Computed values

1. wurtzite indium(III) antimonide (P63mc): DFT-LDA K0 46 GPa; vs experiment: InSb (F-43m): bulk modulus 46.2 GPa
2. CdMgPt4 (P-6): SevenNet-0 (machine-learned potential) K0 157 GPa
3. Fe9PtSn2 (Cmmm): MACE-MPA-0 (machine-learned potential) K0 147 GPa
4. MgZnSe2 (Cm): MACE-MPA-0 (machine-learned potential) K0 49 GPa
5. ordered HgSe0.25S0.25Te0.5 (P4/mmm): PET-OMat-S (machine-learned potential) K0 51 GPa
6. ordered Ta0.5Nb0.5W (F-43m): PET-OMat-S (machine-learned potential) K0 232 GPa
7. rock-salt CaO (Fm-3m): PET-MAD-S 1.6 (machine-learned potential) K0 108 GPa; vs experiment: bulk modulus 105.9 GPa (rocksalt)
8. palladium: GFN1-xTB (tight binding) K0 150 GPa; vs experiment: bulk modulus 180.8 GPa (298 K, isothermal)
9. palladium monosilicide (P63/mmc): PW91 K0 140 GPa
10. CaCdI4 (P2/m): PET-OMat-S+D3(BJ) (machine-learned potential) K0 15 GPa
11. sodium tantalum oxide (R3c): GGA-PBEsol K0 137 GPa
12. WIrO4 (Cmmm): PET-OMat-S (machine-learned potential) (remark: doubtful: it relaxed to a cell whose proportions differ from the given one's by over 8%) K0 244 GPa
13. TiTaAl2 (Pmmm): SevenNet-l3i5 (machine-learned potential) K0 135 GPa
14. W3HfS8 (P-6m2): GFN1-xTB (tight binding) K0 58 GPa
15. Ag3NbS4 (P-43m): GGA-PBE K0 24 GPa
16. NaGe2 (P-3m1): PET-OMat-S (machine-learned potential) K0 29 GPa
17. Nb6AlAs (Pm-3): GGA-PBEsol K0 182 GPa
18. ordered MnSe0.5Te0.5 (P3m1): GGA-PBEsol (remark: not the ground state) K0 50 GPa
19. ordered Sc0.25Ga0.25Al0.5N (P-42m): GGA-PBEsol K0 180 GPa
20. Cd2MoC2 (Imm2): MACE-MPA-0 (machine-learned potential) K0 76 GPa
21. cesium trichlorostannate (Pm-3m), at the lattice parameters of CsGeCl3: GGA-PBEsol K0 52 GPa
22. PtPdSi2 (Cc): MACE-MPA-0 (machine-learned potential) K0 166 GPa
23. Mo3ReS5Se3 (Pm): GFN1-xTB (tight binding) (remark: doubtful: it relaxed to a cell whose proportions differ from the given one's by over 8%) K0 45 GPa
24. PbSe (Fm-3m), at 4 GPa: GGA-PBEsol K0 71 GPa; vs experiment: PbSe (cubic, Fm-3m) at ambient pressure: bulk modulus 47.7 GPa (from elastic constants)